Simulation summary

| compound | symmetry | functional | remark | formation enthalpy [eV atom⁻¹] |
|---|---|---|---|---|
| tetragonal MgLaRhGe₂ | I4̄m2, No. 119 | DFT-PBEsol | - | -0.74 |
| Ag3Te | P63/mmc | DFT-HSE06 | doubtful: it includes the strain energy of another functional's geometry | -0.03 |